DFT results

compound; symmetry; case; functional; result
orthorhombic CoLa₂O₄; -; -; r²SCAN+U; "elastic shear modulus 62 GPa; elastic modulus (E) 162 GPa"
orthorhombic Sn₂GaGd; Cmcm, No. 63; -; DFT-r2SCAN; formation energy from the elements -0.39 eV per atom
hexagonal CrNbSi; P-62m, No. 189; -; DFT-r2SCAN; calculated bandgap energy 0.00 eV
cubic ZnLiSb; F-43m, No. 216; (331) surface plane; DFT-r2SCAN; E_surf 0.43 J m-2
rhombohedral VAlO₃; R-3, No. 148; -; spin-polarised G0W0@HSE06 (with r²SCAN+U's spin-orbit coupling added); "energy separation between spin-up and spin-down conduction band minima from one-shot GW on HSE06 with spin-orbit interaction 0.00 eV; fundamental gap from one-shot GW on top of HSE06 including spin–orbit effects 3.43 eV; E(lowest empty d) − E_CBM (G₀W₀/HSE06 + SOC) 0.00 eV"
rhombohedral NbHfC₂; R-3m, No. 166; -; DFT-r2SCAN; formation energy from the elements -0.88 eV per atom
Ba2H3I; P-3m1; -; DFT-HSE06; calculated minimum direct band gap 3.56 eV
orthorhombic HgCu₂SiS₄; Pmn2₁, No. 31; -; HSE06 with spin-orbit coupling; calculated bandgap energy 1.64 eV
Ca3Al2N4; C2/c; temperature: 300; PET-OMAD, anharmonic (SCPH), on a structure that the potential relaxed and DFT didn't; "lowest static phonon frequency in the supercell at 300 K (SCPH, machine-learned potential) 73 1/cm; static-limit frequency of the lowest-lying mode that doubles the unit cell, from SCPH at 300 K with a machine-learned force field 87 1/cm; degree of anharmonicity at 300 K with zero-point vibrations included (SCPH, ML potential) 0.20; vibrational free energy at 300 K from SCPH with a machine-learned potential 45.0 meV per atom; lowest temperature of dynamical stability from SCPH with an MLIP 0.0 K; lattice anharmonicity σ at 300 K (SCPH with a machine-learned force field, zero-point effects omitted) 0.18"
trigonal Ni₂Fe₇; P-3m1, No. 164; -; DFT-r2SCAN; total magnetic moment per atom 2.37 μB per atom
trigonal Ti₆CN; P-31c, No. 163; (11-22) surface plane; DFT-r2SCAN; work function φ 4.08 eV
triclinic Nb₂Li₆O₇; P-1, No. 2; -; DFT-r2SCAN; "D_calc 3.82 g/cm^3; energy relative to the most stable decomposition products 67 meV per atom; crystal binding energy relative to isolated atoms 5.24 eV per atom"
Ti4CuN2; Cmcm; -; DFT-r2SCAN; total magnetic moment per atom 0.00 μB per atom
tetragonal Ni₃Ca₅; I4/mcm, No. 140; -; DFT-r2SCAN; formation energy from the elements 0.00 eV per atom
tetragonal Cs₄SiS₄; P4₂/nmc, No. 137; -; HSE06, with r²SCAN's spin-orbit correction; calculated band gap Eg in the photovoltaic cell 3.68 eV
auricupride (AuCu₃); -; (221) surface plane; DFT-r2SCAN; work function φ 4.70 eV
hexagonal MoTiN₂; P6₃/mmc, No. 194; -; DFT-HSE06; calculated bandgap energy 0.00 eV
D022 VPt3; I4/mmm; -; DFT-r2SCAN; "elastic shear modulus 119 GPa; elastic modulus (E) 309 GPa"
monoclinic Zn₅Mn₂; C2/c, No. 15; -; DFT-r2SCAN; "elastic shear modulus 43 GPa; elastic modulus (E) 112 GPa"
rhombohedral Al₁₀MgO₁₆; R3m, No. 160; -; derived from the RPA on the volume (on r²SCAN's orbitals); density calculated in the random-phase approximation 3.599 g/cm^3
half-Heusler CoZrSb; -; -; DFT-r2SCAN; "D_calc 8.09 g/cm^3; energy relative to the most stable decomposition products -222 meV per atom; crystal binding energy relative to isolated atoms 5.09 eV per atom"
tetragonal Pd₂SrGe₂; I4/mmm, No. 139; u: 1.0, j: 0.12, double counting: fixed, bands: r2scan, kelvin: 600; r²SCAN+DMFT at 600 K with U = 1 eV, J = 0.12 eV and a fixed double counting; DMFT magnetic-ion character of the band-edge states (lesser of the two edge values, 0 if there is no gap or a broad band defines it) 0.00 %
orthorhombic Ir₆FeMn₅; Cmmm, No. 65; -; DFT-r2SCAN; formation energy from the elements -0.41 eV per atom
Sc3GeN2; P63/mmc; -; r²SCAN+rVV10; formation energy from the elements -1.77 eV per atom
orthorhombic Al₃Fe₄Ge; Pmmm, No. 47; -; r²SCAN+DMFT at 600 K with a fixed double counting; DMFT magnetic-ion character of the band-edge states (lesser of the two edge values, 0 if there is no gap or a broad band defines it) 0.00 %
L12 GaNi₃; -; (111) surface plane; DFT-r2SCAN; work function φ 4.81 eV
monoclinic GaMgAgTe₃; Cc, No. 9; (010) surface plane; DFT-r2SCAN; E_surf 0.27 J m-2
hexagonal Sc₂NS; P6₃/mmc, No. 194; -; DFT-r2SCAN; "D_calc 3.92 g/cm^3; energy relative to the most stable decomposition products 34 meV per atom; electronic density of states at the Fermi level N(EF) 0.42 per eV per atom"
rhombohedral TiMgF₆; R-3, No. 148; -; SCAN; formation energy from the elements -3.80 eV per atom
hexagonal MgLi₄Ge; P6/mmm, No. 191; (10-12) surface plane; DFT-r2SCAN; E_surf 0.66 J m-2
Cd4Se3S; P-43m; -; r²SCAN+rVV10; total magnetic moment per atom 0.00 μB per atom
FeCo3Al2; P4/mmm; -; r²SCAN+DMFT at 600 K with a fixed double counting, paramagnetic; "DMFT gap in the paramagnetic phase 0.0 eV; largest DMFT instantaneous local moment m_inst along the spin quantisation axis 2.75 μB; maximum single-axis long-lived local moment of the paramagnetic phase from DMFT 2.51 μB"